HSE06 at r2SCAN's lattice predicts that the carbon-phosphorus pair (C_Si–P_Si) in beta-Si3N4 (q = 0, point group C1) has a d_min(P–N) at the defect of 1.538 Å and a ⟨d(C–N)⟩ over 3 N neighbors of the defect C of 1.452 Å.